DFT results

PtCoRuNb (Pmmm, No. 47); PET-OMat-S (machine-learned potential) (remark: without LO-TO splitting); highest-frequency Γ mode without LO–TO splitting 214 cm⁻¹
PdSr₂H₄ (I4/mmm, No. 139); LDA (remark: without LO-TO splitting); highest-frequency Γ mode without LO–TO splitting 1788 cm⁻¹
Co₅Rh₄ (I4/mmm, No. 139); PET-OMat-S (machine-learned potential) (remark: without LO-TO splitting); highest-frequency Γ mode without LO–TO splitting 245 cm⁻¹
Al₃Ga₄Sb₂As₅ (Imm2, No. 44); PET-OMAD-S (machine-learned potential) (remark: without LO-TO splitting); highest-frequency Γ mode without LO–TO splitting 365 cm⁻¹
Ni₇PdPt₄ (P-1, No. 2); PET-OMat-S (machine-learned potential) (remark: without LO-TO splitting); highest-frequency Γ mode without LO–TO splitting 251 cm⁻¹
C₂₀H₂₀F₆O₄PS₁₂ (P-1, No. 2), at 0.5 GPa; rVV10 (remark: without LO-TO splitting); highest-frequency Γ mode without LO–TO splitting 3091 cm⁻¹
Hg₃CdS₂Te₂ (R3m, No. 160); PBEsol (remark: without LO-TO splitting); highest-frequency Γ mode without LO–TO splitting 264 cm⁻¹
Co4PtNi (Pmm2); EAM (force field) (remark: without LO-TO splitting); highest-frequency Γ mode without LO–TO splitting 301 cm⁻¹
Pd6S (R-3m); PET-OMat-S (machine-learned potential) (remark: without LO-TO splitting); highest-frequency Γ mode without LO–TO splitting 228 cm⁻¹
C₆H₁₆ClN (P31c, No. 159), at 2 GPa; rVV10 (remark: without LO-TO splitting); highest-frequency Γ mode without LO–TO splitting 3076 cm⁻¹
TaRbBr₆ (R-3m, No. 166); PBEsol (remark: without LO-TO splitting); highest-frequency Γ mode without LO–TO splitting 228 cm⁻¹
OsCr₂ (Fd-3m, No. 227); PBEsol (remark: without LO-TO splitting); highest-frequency Γ mode without LO–TO splitting 453 cm⁻¹
TiSiO4 (F-43m); SevenNet-l3i5 (machine-learned potential) (remark: without LO-TO splitting); highest-frequency Γ mode without LO–TO splitting 1031 cm⁻¹
CuNa₂Cl₃ (I4/mmm, No. 139); PBEsol (remark: without LO-TO splitting); highest-frequency Γ mode without LO–TO splitting 268 cm⁻¹
HfPdCo (I4mm); PET-OMat-S (machine-learned potential) (remark: without LO-TO splitting); highest-frequency Γ mode without LO–TO splitting 187 cm⁻¹
magnesium hexafluorotitanate (MgTiF₆) (P-31c, No. 163); PET-MAD-S 1.6 (machine-learned potential) (remark: without LO-TO splitting); highest-frequency Γ mode without LO–TO splitting 701 cm⁻¹
Pb₂RuLiO₆ (I4/m, No. 87); MACE-MPA-0 (machine-learned potential) (remark: doubtful: it relaxed to a cell whose proportions differ from the given one's by over 8%; without LO-TO splitting); highest-frequency Γ mode without LO–TO splitting 610 cm⁻¹
C₈H₇BrO₂ (P-1, No. 2), at 2 GPa; PET-OMat-S+D3(BJ) (machine-learned potential) (remark: without LO-TO splitting); highest-frequency Γ mode without LO–TO splitting 3172 cm⁻¹
Bi₂Zr₃YLa₄Sb₂ (C2, No. 5); PET-OMat-S (machine-learned potential) (remark: without LO-TO splitting); highest-frequency Γ mode without LO–TO splitting 187 cm⁻¹
CuNaSe (P6₃/mmc, No. 194); PET-OMAD-S (machine-learned potential) (remark: without LO-TO splitting); highest-frequency Γ mode without LO–TO splitting 215 cm⁻¹
CdMgSn₄Pb₂Te₈ (Fmmm, No. 69); PET-MAD-S 1.6 (machine-learned potential) (remark: without LO-TO splitting); highest-frequency Γ mode without LO–TO splitting 170 cm⁻¹
PtNp (Cmcm, No. 63), +2% biaxial strain in the (001) plane; PET-OMat-S (machine-learned potential) (remark: without LO-TO splitting); highest-frequency Γ mode without LO–TO splitting 120 cm⁻¹
La3Ni2N3P2 (I4/mmm); MACE-MPA-0 (machine-learned potential) (remark: without LO-TO splitting); highest-frequency Γ mode without LO–TO splitting 675 cm⁻¹
Ga₆As₅Sb (P3m1, No. 156); MACE-MPA-0+D3(BJ) (machine-learned potential) (remark: without LO-TO splitting); highest-frequency Γ mode without LO–TO splitting 261 cm⁻¹